Computed values

monoclinic S6Sb2Si (C2/c, no. 15)
functional: DFT (r2SCAN)
calculated minimum direct energy gap: 2.43 eV

monoclinic BHf2NaO6 (P21/c, no. 14)
functional: DFT (r2SCAN)
formation energy from the elements: -3.22 eV/atom

orthorhombic MgO6Sc2Zr (Ibca, no. 73)
functional: DFT (r2SCAN)
G-modulus: 85 GPa
elastic modulus: 218 GPa

triclinic Au2Co2O5 (P-1, no. 2)
functional: r²SCAN+U
density ρ: 8.28 g/cm3
energy relative to competing phases: 155 meV atom⁻¹

trigonal Ga2N4NiZr (P31m, no. 157)
functional: DFT (r2SCAN)
formation energy from the elements: -0.76 eV/atom

Sc3Se5 (C2/m)
functional: r²SCAN+rVV10
mean atomic volume: 24.1 Å³/atom

monoclinic Mo2S5 (C2, no. 5)
functional: r²SCAN+rVV10
density ρ: 4.15 g/cm3
energy relative to competing phases: 16 meV atom⁻¹
cohesive energy: 4.75 eV/atom

cubic AlLaO6SrTi (F-43m, no. 216)
functional: hybrid DFT (HSE06)
formation energy from the elements: -3.34 eV/atom

tetragonal Fe8MnS16Zn3 (P-421c, no. 114)
functional: DFT (r2SCAN)
bulk modulus K: 41 GPa

trigonal O6Ru2Sr (P-31m, no. 162), bands: r2scan
functional: DFT (r2SCAN)
bandwidth W of the frontier d states: 2.36 eV
largest transfer integral within the frontier d-band manifold: 0.373 eV
dimension of the network formed by the dominant hoppings t_ij: 2
on-site energy spread within the frontier d manifold: 0.22 eV

triclinic Hf2O5Sn (P-1, no. 2)
functional: r²SCAN+rVV10
calculated bandgap: 1.79 eV

hexagonal Mn2SeTe2 (P63/mmc, no. 194)
functional: r²SCAN+rVV10
maximum local moment m_max: 4.10 Bohr magnetons
ferromagnetic stabilization energy relative to the lowest competing magnetic order: 38 meV per magnetic atom

orthorhombic GaO4Ru (Cmmm, no. 65)
functional: hybrid DFT (HSE06)
calculated minimum direct energy gap: 1.28 eV

hexagonal C2ReW(10-10) surface (P63/mmc, no. 194)
functional: DFT (r2SCAN)
work function Φ: 4.87 eV

orthorhombic Br2Fe2S (Ibam, no. 72)
functional: r²SCAN+rVV10
formation energy from the elements: -0.61 eV/atom

monoclinic Ac2P4Zn3 (P21/m, no. 11), spin polarization neglected
functional: r²SCAN+rVV10
formation energy from the elements: -0.98 eV/atom

monoclinic FeLa2Te4 (P21, no. 4)
functional: r²SCAN+rVV10
magnetic moment: 0.00 μ_B/atom

trigonal Al3CdSb5 (P3m1, no. 156)
functional: r²SCAN+rVV10
density ρ: 4.90 g/cm3
energy relative to competing phases: 59 meV atom⁻¹
cohesive energy: 3.07 eV/atom
DOS at E_F: 0.11 per eV per atom

orthorhombic GeLi2Mn2O5 (Imm2, no. 44)
functional: DFT (r2SCAN)
bulk modulus K: 81 GPa

cubic Cu6O8Th (Fm-3m, no. 225)
functional: r²SCAN+U
calculated minimum direct energy gap: 1.09 eV

Zn3TeO6 (R3)
functional: derived from AFQMC on cohesion (with the RPA's size correction)
correlation part of the cohesive energy: 1.91 eV/atom

tetragonal O5SrTeTi (P4/mmm, no. 123)
functional: DFT (r2SCAN)
mean atomic volume: 14.6 Å³/atom

Li2Lu3Si3 (Cmcm)
functional: DFT (r2SCAN)
maximum local moment m_max: 0.14 Bohr magnetons
μ_0M: 0.07 T
magnitude of the spin polarisation of the Fermi-level density of states: 24 %
ferromagnetic stabilization energy relative to the lowest competing magnetic order: 29 meV per magnetic atom

hexagonal As2Si3 (P63/mmc, no. 194)
functional: hybrid DFT (HSE06)
calculated minimum direct energy gap: 1.64 eV
calculated E_gap with SO coupling: 1.64 eV